According to WC, Fe2CoPd (space group R3m) has a density of states within about 0.2 eV of the Fermi level of 0.911 states/eV per atom, a mean Fermi velocity of 2.825 10⁵ m/s, a spin polarisation near the Fermi level of -63.73 % and a largest spin moment on one atom of 2.829 μB.
At the r²SCAN+rVV10 level, SbBAs₂ (space group P3̄m1, trigonal) shows a density of states within about 0.2 eV of the Fermi level of 0.340 states/eV per atom.
At the DFT (LDA) level, ZnCo (space group Pm3̄m, cubic) shows an elastic constant C11 of 268.5 GPa, an elastic constant C12 of 191.0 GPa, an elastic constant C44 of 161.0 GPa and a Poisson's ratio (Hill average) of 0.315.
According to DFT-PBE, SnGeSiS6 (space group Cc) has a lattice constant a of 13.04 Å, a lattice constant b of 13.16 Å, a lattice constant c of 6.020 Å, a density of 2.952 g/cm³, a mean distance to the nearest neighbour of 2.215 Å and a β of the conventional cell of 116.2 °.
At the DFT (LDA) level, cubic perovskite potassium lead tribromide shows a hole mass (harmonic mean over directions) of 0.116 m_e, a shear modulus (Hill average) of 8.47 GPa, a Young's modulus (Hill average) of 22.74 GPa, an elastic constant C11 of 60.14 GPa and an elastic constant C12 of 6.05 GPa.
According to PET-OMat-S (machine-learned potential), MoAl₂B₂ (space group Imm2, orthorhombic) has a lowest optical phonon at the zone centre (negative if imaginary) of 163.3 cm⁻¹.
According to HSE06@PBE, NaLiMg₂F₆ (space group Amm2, orthorhombic) (under 5 GPa pressure) has a computed band gap of 9.85 eV.
At the DFT-PBEsol level, Y₃InN₄ (space group R3̄m, rhombohedral) (remark: doubtful: it includes the strain energy of another functional's geometry) shows an energy of formation of -1.38 eV per atom.
At the HSE06@PBE level, 19H-SiC (space group P3m1) shows a computed band gap of 2.91 eV. When SiC (phase not stated) is measured, the band gap is 2.86 eV (single crystal, 300 K, optical absorption).
According to GW (G0W0 from PBE), hafnium germanate (space group P4̄m2, tetragonal) has a computed smallest direct gap of 2.155 eV.
At the DFT-PBEsol level, Ba₃ZrTi₂O₉ (space group Amm2, orthorhombic) shows a volume of 13.2 Å³ per atom.
At the MACE-MPA-0 (machine-learned potential) level, W₂MoSi₆ (space group C2/m, monoclinic) (biaxial ε_∥ = +0.5%, (001) plane) shows a volume of 13.6 Å³ per atom.